Formula; Symmetry; System; Method; Remark; Result
WRuCoSi3; Pmm2; -; PET-OMat-S (machine-learned potential); -; lowest optical phonon at the zone centre (negative if imaginary) 154.3 cm⁻¹
HfTiS2Se2; P2/m; in the unit cell of HfZrS2Se2; HSEsol; -; calculated band gap 0.94 eV
Sb4S3Se2Te; P3m1; +0.75% uniaxial deformation along [1-100]; r²SCAN+D3(BJ); -; "energy relative to the unstrained cell 0.310 meV/atom; uniaxial stress, positive in tension 0.510 GPa"
Cd2Cu4S5Se; P3m1; -; r2SCAN meta-GGA; -; "density 4.946 g/cm³; mean distance to the nearest neighbour 2.326 Å; lattice constant a 3.803 Å; lattice constant c 19.25 Å; mean distance from the Cu site to its 4 nearest neighbours 2.287 Å"
HfZr2SiC4; P3m1; external pressure of 10 GPa; DD-RSH-CAM; -; calculated smallest direct gap 1.484 eV
CeHI2; R3m; -; mTASK; -; largest spin moment on one atom 0.986 μB
CrNb9; P4/mmm; on the lattice of TiNb9; r2SCAN meta-GGA; -; "mean distance to the nearest neighbour 2.835 Å; mean distance from the Cr site to its 8 nearest neighbours 2.766 Å"
MgZnHg4Se6; Cm; -; HSE06 hybrid DFT; -; volume 27.8 Å³ per atom
CaMg2Ir; Cmcm; +0.5% biaxial strain in the (001) plane; PET-OMAD-S (machine-learned potential); -; "energy relative to the unstrained cell 0.058 meV/atom; mean in-plane stress, positive in tension 0.161 GPa"
HfReIr2Co2Al2; P-4m2; -; MACE-MPA-0 (machine-learned potential); -; volume 14.2 Å³ per atom
Pb4Se3Te; -; nanosheet; DFT (PBEsol); -; formation energy -0.37 eV per atom
InGaBi2; Fdd2; -; MACE-MPA-0 (machine-learned potential); -; volume 35.6 Å³ per atom
Ba2LaRuO6; R-3; uniaxial [0001] strain of +3%, laterally clamped; HSE06 hybrid DFT; -; calculated band gap 2.27 eV
W2Pt2AlCu; P21/m; -1% biaxial strain parallel to (001); mBEEF; -; density of states within about 0.4 eV of the Fermi level 0.499 states/eV per atom
KIrSe2; R-3m; in the unit cell of KIrS2; GW (G₀W₀@HSE06); -; calculated band gap 2.18 eV
CaCoNiSi2; P42/mmc; -; RPA@r²SCAN; -; energy relative to the I-4m2 order 0.907 meV/atom
Ca2Cu3AlSn4; P-4m2; -; TM; -; density of states within about 0.2 eV of the Fermi level 0.262 states/eV per atom
YMnFeGe2; I-4m2; -; HSE06 hybrid DFT; -; "density of states within about 0.2 eV of the Fermi level 0.393 states/eV per atom; spin polarisation near the Fermi level -23.53 %; largest spin moment on one atom 3.567 μB"
Co3CuNi4; P4/mmm; -; SevenNet-0 (machine-learned potential); -; volume 11.2 Å³ per atom
Cs2HfO3; Cmce; -; DFT (PBEsol); -; "lowest optical phonon at the zone centre (negative if imaginary) 22.19 cm⁻¹; mean electronic relative permittivity 3.165; long-wavelength refractive index (mean over directions) 1.779"
AgGaSO; P1; P1-ordered, unlike-pair fraction 55%; HSE06 hybrid DFT; doubtful: it includes the strain energy of another functional's geometry; energy relative to the I212121 order 1.653 meV/atom
Pt2NiCu9; Cmmm; -; PET-OMat-S (machine-learned potential); -; "shear modulus (Hill average) 56.00 GPa; Young's modulus (Hill average) 150.6 GPa; Poisson's ratio (Hill average) 0.344; longitudinal speed of sound in a polycrystal 4.556 km/s; transverse speed of sound in a polycrystal 2.219 km/s; elastic Debye temperature 320.5 K"
C8H6O4; P-1; external pressure of 1 GPa; rVV10; without LO-TO splitting; highest zone-center phonon 3175 cm⁻¹
La4Au3Ge; Pmm2; -; WC; -; formation energy -0.77 eV per atom